Q: What does ωB97M-V//ωB97X-D3(BJ) give for gaseous ZrBr3 (name: zirconium tribromide)?
A: The Zr 4d AO contribution to the ionized MO (vertical ionization) is 73 %, the Zr 5s AO contribution to the ionized MO (vertical ionization) is 21 %, the fraction of the orbital vacated by vertical ionization not spanned by the occupied free-atom shells is 5 % and the √⟨r²⟩ of the orbital emptied upon vertical ionization is 1.5 Å.

Q: What does HSE06 ΔSCF on r2SCAN+rVV10 geometries give for a surface O atom (bonded to 2 H and Zr; donating an H bond to Cl; 0.9 Å above the adsorbate-free surface's top heavy atom) beside reacted HCl (split into Cl (on Zr) and H (on O)) on hydroxylated (-111) surface of monoclinic ZrO2 with 4.5 bridging OH groups per nm² (coverage 0.75 per nm²) (remark: its lab check passed, but had no case like this; other products may be lower)?
A: The EB(O 1s) (adsorbate-free surface E_vac = 0, calibrated to one experimental line) is 538.44 eV and the binding energy offset of the oxygen 1s photoemission peak from the substrate's own peak is 3.81 eV.

Task: estimate the r2SCAN+rVV10 result for the etch step (*N)3Si(NH2) + HF(g) + HF(g) → (*N)2SiF(NH2) + *NH + HF(g) (HF breaking the Si-N back bond, with a second HF as the proton's relay) on amorphous Si3N4 with 4.3 NH2 and 4.3 NH per nm² (at a site where one Si atom starts bonded to N at 1.73, N at 1.73, N at 1.79, N at 1.79 Å, 1.16 nm² cell) (remark: not checked against measurements; its edge-sharing tetrahedra may be unusually reactive; one patch of a glass that a learned potential made; one site of one small amorphous model; the surface is metastable, as it has a lower form).
Answer: ΔE (separated reactants → separated products) -2.02 eV, reaction energy to the adsorbed products, referenced to the separated reactants, excluding desorption -2.85 eV and product desorption energy 0.83 eV

Q: What does r2SCAN give for slip by 1/3[-1100] on (0001) in SiC in P63mc (4H polytype, in the glide set)?
A: The magnitude of the slip vector is 1.777 Å.

Q: What does HSE06 give for the vacancy-vacancy pair (V_O–V_O) in alpha-Al2O3 (charge -1, spin 1/2, about Ci symmetry, nucleus: O with 4 Al at 1.84 to 1.97 Å, 3.04 Å from the atom with the most spin, mean of 2 alike)?
A: The principal component of A(¹⁷O) with the smallest absolute value is -18.5 MHz, the ¹⁷O A-tensor eigenvalue of intermediate magnitude is -18.5 MHz, the principal component of A(¹⁷O) with the largest absolute value is -23.7 MHz and the core contribution to the ¹⁷O Fermi contact term is 0.93 MHz.

Task: estimate the r2SCAN+rVV10 on rescaled rev-vdW-DF2 geometries result for a layer of atomic O on the Si-terminated CoSi2(111) surface (4.0 O atoms/nm²) (remark: the same calculation in rev-vdW-DF2 missed its lab check on pure metals; the thin clean slab is slightly more stable with its upper planes slid).
Answer: mean adsorption energy per O atom (O taken from gaseous H2O minus H2, negative if exothermic) -0.30 eV

Q: What does HSE06 on r2SCAN+rVV10 geometries give for Ca/V co-substituted wurtzite AlN with cation-site fractions of 8.33% Ca and 4.17% V (stress-free, one quasi-random Al42Ca4V2N48 cell) (remark: this method missed its lab check)?
A: The theoretical bandgap (counting any defect levels) is 2.43 eV.

Q: What does DD-PBE0 on HSE06 geometries give for Sb on N's site in wurtzite GaN in P63mc (charge +1, spin 1/2, about C1 symmetry, nucleus: Ga with 3 N at 1.92 to 1.94 Å and 1 Sb at 2.41 Å, 2.41 Å from the atom with the most spin) (remark: the isotropic part lacks core polarization)?
A: The A_iso(⁶⁹Ga) is -37.5 MHz and the dipolar hyperfine coupling T(⁶⁹Ga) (A∥ = A_iso + 2T) is 5.95 MHz.

Q: What does r2SCAN give for B2 NiAl in Pm-3m (r2SCAN structure)?
A: The Sharvin conductance per unit area through the (001) plane is 0.984 ×10¹⁵ S/m², the Sharvin conductance per unit area through the (110) plane is 1.03 ×10¹⁵ S/m² and the Sharvin conductance per unit area through the (111) plane is 1.08 ×10¹⁵ S/m².

Q: What does transition-state theory on optB88-vdW//r2SCAN+rVV10 give for HfI4 adsorbed on a full inhibitor layer of trimethoxy(propyl)silane (bound by Si(nPr)(OMe)3 + H* → SiC5H13O2* + CH4O; 2.5 per nm²), less one molecule per cell, on amorphous HfO2 with 6.7×10¹⁴ OH/cm² (1.19 nm² cell) (remark: not checked against measurements; one patch of a glass that a learned potential made; with estimated vibrations)?
A: The Arrhenius activation energy Ea,des for desorption of the intact molecule, T = 250 °C is 1.55 eV, the log10(k_des/s⁻¹) for molecular desorption at 150 °C is 0.4, the log10(k_des/s⁻¹) for molecular desorption at 250 °C is 3.9 and the log10(k_des/s⁻¹) for molecular desorption at 350 °C is 6.3.

Q: What does transition-state theory on rev-vdW-DF2//r2SCAN+rVV10 give for the reaction CBr4(g) → CBr3* + Br* (dissociative adsorption; CBr3 goes to the In atom and Br to the P atom) at the two atoms of one dimer (bare In and bare P) on clean InP(001) with the (2×4) mixed-dimer reconstruction (2.77 nm² cell) (remark: r2SCAN+rVV10 missed its lab check on barriers)?
A: The log10 of the gas-surface reaction rate in s⁻¹ per free site at a reactant gas pressure of 1 Torr and 400 °C is 1.2, the log10 of the gas-surface reaction rate in s⁻¹ per free site at a reactant gas pressure of 1 Torr and 550 °C is 1.3, the log10 of the gas-surface reaction rate in s⁻¹ per free site at a reactant gas pressure of 1 Torr and 700 °C is 1.3, the log10 of the rate coefficient in s⁻¹ for crossing the barrier out of the adsorbed state at 400 °C is 8.0, the log10 of the rate coefficient in s⁻¹ for crossing the barrier out of the adsorbed state at 550 °C is 8.8 and the log10 of the rate coefficient in s⁻¹ for crossing the barrier out of the adsorbed state at 700 °C is 9.3.

Q: What does PBE0-D3(BJ)//ωB97X-D3(BJ) give for gaseous AuBr2 (name: gold dibromide) (remark: not checked against measurements; includes a large, rough spin-orbit shift; a ground state's spin is unsure; the ion may have a lower form)?
A: The IE_ad (rearranged cation structure) is 10.28 eV.

Task: estimate the rev-vdW-DF2//r2SCAN+rVV10 result for the etch step (*Ge)2(*GeH)SiH + H(g) → (*Ge)(*GeH)SiH2 + *Ge• (H• breaking the Si-Ge back bond, from the Si side) on Si0.5Ge0.5(100)-(2×1), with one H on each dimer atom (at a site with one Si that starts bonded to H at 1.49, Ge at 2.38, Ge at 2.39 and Ge at 2.45 Å, whose 2.39 Å bond breaks, 1.22 nm² cell) (remark: not checked against measurements; one random arrangement of the alloy).
Answer: ΔE (separated reactants → product) -1.33 eV

Q: What does r2SCAN give for an In atom (bonded to 5 O and 1 H; to 5 O without the defect; 1.87 Å from the defect) at interstitial H (charge -1; as H on metal; nearest metals In at 1.8 Å, In at 1.9 Å, Zn at 2.2 Å, Zn at 2.9 Å and Zn at 3.2 Å) in amorphous In-Ga-Zn oxide (In:Ga:Zn = 1:1:2) (remark: not checked against measurements; a learned potential made the glass; usually not the lowest form at this charge; includes a lasting rearrangement of the glass; without the cell's charged background, about 0.2 eV higher per unit of positive charge; with the core hole its sign may differ)?
A: The In 1s binding energy shift in the initial-state approximation, relative to the In mean in the pristine film is 0.02 eV and the In 1s BE shift (initial state only, same atom, defective minus pristine) is 0.04 eV.

Task: estimate the r2SCAN result for vacant N site near the boundary between Al2O3 and Al0.25Ga0.75N(0001) (1.5 Å into the Al0.25Ga0.75N from interface 1, the Ga face, (0001), of Al0.25Ga0.75N against Al2O3, total charge +2, reaction: H in the N vacancy → the vacancy + H on a nearby anion) (remark: one path at one site in one model; not checked against measurements).
Answer: energy barrier from the initial state to the transition state 1.84 eV

Task: estimate the CCSD(T)//ωB97X-D3(BJ) result for the WOF + F⁻ channel of DEA to gaseous WOF2 (remark: not checked against measurements).
Answer: minimum energy thermochemically required for the reaction at 0 K 2.77 eV

Task: estimate the ωB97M-V/SMD//B3LYP-D4 result for INT2 for Ge–Sn bond cleavage in Ge(OH)3-SnH3 (GeSn cluster model) by aqueous HF2⁻ (3 further explicit waters, etchant at 1 mol/L, associative path; at this point: with the bond broken and a new group on the center).
Answer: IAO-derived charge of the germanium center 1.84 e, q_IAO(leaving Sn) -0.14 e and Wiberg bond index of the newly formed Ge–F bond 0.62

Task: estimate the rev-vdW-DF2 result for Ni in place of one Ru atom 2.3 Å below the stepped Ru(10-15) surface.
Answer: height of the nickel atom over the uppermost atoms of the pristine surface -2.36 Å, off-site displacement of Ni 0.07 Å, closest nickel–ruthenium contact distance 2.54 Å, partial charge on Ni from Bader analysis 0.04 e and max. host atom displacement 0.08 Å

Q: What does ωB97M-V//ωB97X-D3(BJ) give for gaseous SiH2(OPh) (name: dihydrido(phenoxo)silicon) (remark: not checked against measurements)?
A: The electron affinity E(optimized neutral) − E(optimized anion) is 1.80 eV.

Task: estimate the a collision-limit estimate on r2SCAN-D4//PBE0-D3(BJ) result for the gas-phase reaction Ga(NMe2)(OH)2 → Ga(OH)2 + NMe2 (remark: not checked against measurements).
Answer: log10 of an upper bound on the high-pressure rate constant in s⁻¹ at 200 °C -11.0, log10 of an upper bound on the high-pressure rate constant in s⁻¹ at 300 °C -5.8 and log10 of an upper bound on the high-pressure rate constant in s⁻¹ at 400 °C -2.1

Task: estimate the harmonic transition-state theory on optB88-vdW//rev-vdW-DF2 result for the reaction [CH3][N]1[SiH]2[N]([CH3])[C]12[CH3]* → cyclo[C(CH3)N(CH3)SiHN(CH3)]* on Ir(111) (remark: the same calculation in rev-vdW-DF2 missed its lab check on barriers; it probably has a faster way to split; further bonds break past the saddle).
Answer: log10 of the reverse rate constant in s⁻¹ at 300 °C 5.1 and common logarithm of the reaction probability per molecule striking the surface from the gas at 300 °C 0.0

Task: estimate the one-shot HSE06 on r2SCAN+rVV10 orbitals and geometries result for a free-standing (001) film of 6 cation layers cut from brookite (Pbca) TiO2 (indexed on a 9.2 × 5.4 × 5.1 Å cell, with 2 HCl taken up on each face per 50 Å² cell) (remark: not checked against measurements; these methods wrongly put other TiO2 phases below rutile).
Answer: energy above the bulk rutile polymorph (P42/mnm) plus free HCl at 0 K 42.1 meV per cation and E_bulk(parent crystal) − E_bulk(rutile, P42/mnm) -42.7 meV per cation

Q: What does LAK on r2SCAN geometries give for a Zn atom (bonded to 4 O at 1.99 to 2.10 Å) in amorphous multicomponent oxide with In, Ga and Zn cations in a mole ratio of 2:2:1 (defect-free, quenched sample 5) (remark: such values missed their lab check; a learned potential made the glass)?
A: The ⁶⁷Zn quadrupolar coupling constant C_Q is -15.0 MHz.

Task: estimate the ωB97M-V//ωB97X-D3(BJ) result for gaseous SO2H2 (name: dihydridodioxosulfur) (remark: not checked against measurements; the ion is at best metastable).
Answer: adiabatic IE 11.68 eV and anion vertical electron detachment energy (VEDE) 1.57 eV